Calculated properties

Cl transfer to the surface (MoCl$_{5}$* → MoCl$_{4}$* + Cl*) on the Si-terminated (112) slab of tetragonal MoSi$_{2}$ with a preadsorbed I layer of 5.6 atoms nm⁻² (1.24 nm² surface supercell) was studied in r2SCAN+rVV10//rev-vdW-DF2 (remark: the same calculation in rev-vdW-DF2 missed its lab check on clean surfaces' barriers; the surface itself rearranges; the layer rearranges into a higher form than its reference, and a lower one may exist; the search may have missed a lower arrangement of the layer; any barrier to entering the layer is left out), where its transition-state energy relative to the gas-phase reactant equals -1.20 eV. the reaction chd* → cyclo[CH2CHCHCHCHCH]* + H* on Rh(111) precovered with 2.5 Me-amd per nm² (1.57 nm² cell, Me-amd: N,N'-dimethylacetamidinate, chd: 1,3-cyclohexadiene) was studied in rev-vdW-DF2 (remark: this method missed its lab check on clean surfaces' barriers; any barrier to entering the layer is left out), where its transition-state energy relative to the gas-phase reactant equals -1.39 eV. the reaction Ti(C6H6)2* → Ti(cyclo[CCHCHCHCHCH])(C6H6)* + H* on Si-terminated C54-TiSi2(111) precovered with 7.7 CH3 per nm² (1.82 nm² surface supercell) was studied in RPBE//rev-vdW-DF2 (remark: the surface itself rearranges; the layer rearranges into a higher form than its reference, and a lower one may exist; the barrier may be too low, as DFT didn't follow the whole path), where its transition-state energy relative to the gas-phase reactant equals 4.68 eV. the decomposition of adsorbed Ir(acac)3 to adsorbed Ir(acac)2 and adsorbed acetylacetonate on the iridium (211) surface precovered with 5.5 hydrogen atoms per square nanometer (1.82 nm² cell, acac: acetylacetonate) was studied in r2SCAN+rVV10//rev-vdW-DF2 (remark: the same calculation in rev-vdW-DF2 missed its lab check on clean surfaces' barriers; any barrier to entering the layer is left out; DFT didn't follow the whole path), where its transition-state energy relative to the gas-phase reactant equals -1.45 eV. the reaction Al(CH3)2Cl* → Al(CH3)2* + Cl* on Al-terminated RuAl(100) precovered with 2.5 acac per nm² (1.61 nm² cell, acac: acetylacetonate) was studied in RPBE//rev-vdW-DF2 (remark: the saddle has no imaginary mode on a rigid slab; any barrier to entering the layer is left out), where its transition-state energy relative to the gas-phase reactant equals 0.72 eV. the elementary step SiH$_{4}$* → SiH$_{3}$* + H* on the Si-terminated (111) surface of NiSi$_{2}$ at a preadsorbed Si coverage of 15.6 nm⁻² (1.15 nm² surface supercell) was studied in RPBE//rev-vdW-DF2, where its transition-state energy relative to the gas-phase reactant equals 1.10 eV and its transition-state destabilization relative to the clean surface, both energies referenced to the gas (positive = less stable) equals 0.05 eV. Ru(acac)2(CO)$_{2}$* -> Ru(acac)2(CO)* + CO* on Ru(0001), O precoverage 5.0 per nm² (1.59 nm² cell, acac: acetylacetonate) was studied in RPBE//rev-vdW-DF2 (remark: any barrier to entering the layer is left out), where its transition-state energy relative to the gas-phase reactant equals 1.29 eV. Within rev-vdW-DF2, HCOOH* dissociation to CHOH* + O* on Br/Mo(321) with 6.3 Br atoms/nm² (1.11 nm² surface supercell) (remark: this method missed its lab check on clean surfaces' barriers; any barrier to entering the layer is left out) is found to have a transition-state energy relative to the gas-phase reactant of -0.54 eV. SiH$_{4}$* dissociation to SiH$_{3}$* + H* on the (10-12) face of Si-terminated NbSi$_{2}$ carrying 3.9 N(CH$_{3}$)$_{2}$ per nm² (1.53 nm² surface supercell) was studied in r2SCAN+rVV10//rev-vdW-DF2 (remark: the same calculation in rev-vdW-DF2 missed its lab check on clean surfaces' barriers; the layer rearranges into a higher form than its reference, and a lower one may exist; any barrier to entering the layer is left out), where its transition-state energy relative to the gas-phase reactant equals -0.35 eV. Within RPBE//rev-vdW-DF2, the reaction AlH3(N(CH3)3)* → AlH3* + N(CH3)3* on Al/Rh-terminated RhAl(110) precovered with 15.8 Rh per nm² (1.01 nm² surface supercell) (remark: only an estimate, as no saddle converged) is found to have a transition-state energy relative to the gas-phase reactant of -0.57 eV. SiHCl$_{3}$* → SiCl$_{3}$* + H* on Br-precovered, Si-terminated TaSi$_{2}$(10-12) (7.9 Br/nm²) (1.53 nm² surface supercell) was studied in rev-vdW-DF2 (remark: this method missed its lab check on clean surfaces' barriers; the layer has a lower arrangement that the search missed; the barrier may be too high, as the path starts above the reactants' lowest state; the surface itself rearranges; the layer rearranges into a higher form than its reference, and a lower one may exist; may include a further rebuilding of the surface), where its transition-state energy relative to the gas-phase reactant equals 1.84 eV. the reaction Sc(acac)3* → Sc(CH3C(O)CHC(CH2)O)(acac)2* + H* on Al/Sc-terminated Al3Sc(111) precovered with 4.9 CH3 per nm² (2.03 nm² cell, acac: acetylacetonate) was studied in r2SCAN+rVV10//rev-vdW-DF2 (remark: the same calculation in rev-vdW-DF2 missed its lab check on clean surfaces' barriers; any barrier to entering the layer is left out), where its transition-state energy relative to the gas-phase reactant equals -0.39 eV. the reaction CoCp(CO)2* → Co(CO)2* + (Cp)* on Si-terminated CoSi2(111) precovered with 16.1 Si per nm² (1.49 nm² cell) was studied in RPBE//rev-vdW-DF2 (remark: DFT didn't follow the whole path), where its transition-state energy relative to the gas-phase reactant equals 0.83 eV. Within rev-vdW-DF2, C$_{2}$H$_{5}$ ligand loss from adsorbed Zn(Me-amd)(C$_{2}$H$_{5}$) on Co(0001), giving adsorbed Zn(Me-amd) and adsorbed C$_{2}$H$_{5}$ (Me-amd: N,N'-dimethylacetamidinate) (remark: this method missed its lab check; an earlier saddle may be higher; a reactant or product has no intact minimum) is found to have a transition-state energy relative to the gas-phase reactant of -1.38 eV. the reaction SiCl$_{3}$OC(CH$_{3}$)(CHC(CH$_{3}$)(O))* → SiCl$_{2}$OC(CH$_{3}$)(CHC(CH$_{3}$)(O))* + Cl* on Ni/Si-terminated NiSi(010) (axes b < a < c) was studied in RPBE//rev-vdW-DF2 (remark: may include a sideways shift of the top layer, which this method favours), where its transition-state energy relative to the gas-phase reactant equals 0.30 eV. the reaction Al(C2H5)2(Cp)* → Al(C2H5)2* + (Cp)* on Al-terminated Ni2Al3(10-11) was studied in rev-vdW-DF2 (remark: this method missed its lab check; the barrier may be too low, as DFT didn't follow the whole path), where its transition-state energy relative to the gas-phase reactant equals -1.80 eV. the surface reaction RhF$_{6}$* → RhF$_{5}$* + F* over MnP-structured RhSi(011), Si-terminated, axes b < a < c, with a preadsorbed H density of 12.6 per nm² (1.58 nm² surface supercell) was studied in r2SCAN+rVV10//rev-vdW-DF2 (remark: the same calculation in rev-vdW-DF2 missed its lab check on clean surfaces' barriers; any barrier to entering the layer is left out), where its transition-state energy relative to the gas-phase reactant equals -5.64 eV. Within r2SCAN+rVV10//rev-vdW-DF2, the reaction Co(acac)3* → Co(CH3C(O)CHC(CH2)O)(acac)2* + H* on Co/Si-terminated CoSi(100) precovered with 1.3 acac per nm² (1.56 nm² cell, acac: acetylacetonate) (remark: the same calculation in rev-vdW-DF2 missed its lab check on clean surfaces' barriers; any barrier to entering the layer is left out; the slab's lower magnetic state isn't used) is found to have a transition-state energy relative to the gas-phase reactant of -0.50 eV. the reaction ScCp3* → ScCp2* + (Cp)* on Sc/Si-terminated ScSi(010) (axes c < a < b) was studied in rev-vdW-DF2 (remark: this method missed its lab check; only an estimate, as no saddle converged), where its transition-state energy relative to the gas-phase reactant equals -1.92 eV. Within r2SCAN+rVV10//rev-vdW-DF2, the reaction AlI3* → AlI2* + I* on Al/Ir-terminated IrAl(110) precovered with 2.9 PF3 per nm² (1.02 nm² cell) (remark: the same calculation in rev-vdW-DF2 missed its lab check on clean surfaces' barriers; the saddle has no imaginary mode on a rigid slab; the layer rearranges into a higher form than its reference, and a lower one may exist) is found to have a transition-state energy relative to the gas-phase reactant of -3.19 eV and a transition-state destabilization relative to the clean surface, both energies referenced to the gas (positive = less stable) of 0.40 eV. chlorine transfer from adsorbed SiCl$_{2}$I$_{2}$ to the Si-terminated HfSi(210) surface (b < c < a setting) to form adsorbed SiClI$_{2}$ was studied in RPBE//rev-vdW-DF2 (remark: it probably has a faster way to split), where its transition-state energy relative to the gas-phase reactant equals -0.66 eV. Within r2SCAN+rVV10//rev-vdW-DF2, the reaction HCl* → Cl* + H* on Si-terminated IrSi(011) (axes b < a < c) precovered with 5.1 OH per nm² (1.57 nm² surface supercell) (remark: the same calculation in rev-vdW-DF2 missed its lab check on clean surfaces' barriers; any barrier to entering the layer is left out) is found to have a transition-state energy relative to the gas-phase reactant of -0.36 eV. the reaction Cu(hfac)(vtms)* → Cu(CF3C(O)CC(CF3)O)(vtms)* + H* on Al-terminated θ-CuAl2(001) precovered with 5.5 C2H5 per nm² (1.83 nm² cell, hfac: hexafluoroacetylacetonate, vtms: vinyltrimethylsilane, SiC5H12) was studied in RPBE//rev-vdW-DF2 (remark: the surface itself rearranges; the layer rearranges into a higher form than its reference, and a lower one may exist; any barrier to entering the layer is left out), where its transition-state energy relative to the gas-phase reactant equals 6.61 eV.